Sc2PSe [P4/mmm] | DFT (PBEsol) (remark: without LO-TO splitting) | highest Γ-point phonon frequency: 311 cm⁻¹
lanthanum(III) iodide (LaI3) [Cmcm, orthorhombic] | HSE06+D3(BJ) | formation energy from the elements: -2.1 eV per atom [experiment: formation enthalpy -157 kcal/mol, or -1.7 eV/atom (298 K)]
Cd3ZnS3Te [R3m] | r²SCAN+rVV10 | me*: 0.14 m_0
calcium titanium oxide Ca2TiO4 [Pbam, orthorhombic] | rigid-ion Morse (force field) | atomic volume: 12 Å3/atom